YSc2Al (Immm); r²SCAN; ⟨q_Bader⟩(Al): -2.26 e
La2Pt3CuP4 (P-4m2); r²SCAN; N(EF) with SOC: 0.25 per eV per atom; cohesive energy including spin-orbit coupling: 5.14 eV/atom
TaCoPd2 (Amm2); r²SCAN; average atomic basin volume of tantalum from Bader analysis: 13.0 Å3; average atomic basin volume of cobalt from Bader analysis: 12.4 Å3; average atomic basin volume of palladium from Bader analysis: 15.9 Å3
BaCuSb (P-6m2); r2SCAN+rVV10; N(EF) with SOC: 0.09 per eV per atom
Rb3Tl3SnO8 (R-3m); HSE; computed bandgap energy: 2.3 eV
Rb2Er2ZrS6 (C2/m); r2SCAN+rVV10; average electron effective mass: 0.77 mₑ
Ti2PdCu2Zn2 (R-3m); r²SCAN; maximum spin moment within an atomic sphere: 0.57 Bohr magnetons
CuH3IO6·H2O (P212121); r2SCAN+rVV10; stiffness matrix element C11: 93.7 GPa; stiffness matrix element C12: 25.8 GPa; stiffness matrix element C13: 47.4 GPa; stiffness matrix element C22: 50.5 GPa; stiffness matrix element C23: 39.2 GPa; stiffness matrix element C33: 140 GPa
VFePd2 (P4/mmm); r²SCAN; interband part of Im ε(ω) at a photon energy of 3 eV: 15; interband part of Im ε(ω) at a photon energy of 5 eV: 7.1
Ag2GeF7 (C2/c); r²SCAN; mean local plus induced spin moment per Ag atom: 0.50 Bohr magnetons
Ag8AuIn2 (C2/m); r²SCAN; interband part of Im ε(ω) at a photon energy of 0.5 eV: 105; interband part of Im ε(ω) at a photon energy of 0.75 eV: 48; interband part of Im ε(ω) at a photon energy of 1 eV: 26; interband part of Im ε(ω) at a photon energy of 1.25 eV: 16; interband part of Im ε(ω) at a photon energy of 1.5 eV: 11; interband part of Im ε(ω) at a photon energy of 2 eV: 9.5
NaTaO2 (P63/mmc); r²SCAN; cohesive energy including spin-orbit coupling: 6.00 eV/atom
Cs2PbCd2Te4 (C2/m); r2SCAN+rVV10; formation energy relative to the convex hull: 0.0 meV per atom; E_coh per atom: 2.77 eV/atom; density: 5.83 g/cm³; E_form (SOC): -0.821 eV/atom
NbSnSb (Fmmm); r²SCAN; niobium 4d density of states at the Fermi energy per eV per niobium atom: 0.58; tin 5s density of states at the Fermi energy per eV per tin atom: 0.014; tin 5p density of states at the Fermi energy per eV per tin atom: 0.17; antimony 5s density of states at the Fermi energy per eV per antimony atom: 0.007; antimony 5p density of states at the Fermi energy per eV per antimony atom: 0.12
Mn8Ge2B3 (Pmmn); r²SCAN; B 2p orbital occupancy per atom: 2.8; occupied B 2p band center relative to the Fermi level: -4.46 eV
TeSe2 (P2); r2SCAN+rVV10; K/G: 1.83; compressional wave velocity: 2.60 km s⁻¹; shear wave velocity: 1.46 km s⁻¹; mean sound speed: 1.62 km s⁻¹; Debye temperature θD: 157 K; minimum lattice thermal conductivity: 0.32 W/mK